Computed values

[PET-OMat-S (machine-learned potential)] GdN [Fm-3m], +1% biaxial strain in the (110) plane, other dimensions held: frequency of the lowest Γ-point optical mode (negative values denote imaginary frequencies) = -58.46 cm⁻¹
[PBE] Tl2CrMnCl6 [P4/mmm], -3% uniaxial strain along [100], other dimensions held: mean nearest-neighbor separation = 2.658 Å, shortest Tl–neighbor distance in the first coordination shell = 3.437 Å, d_max from Tl to its first coordination shell = 3.593 Å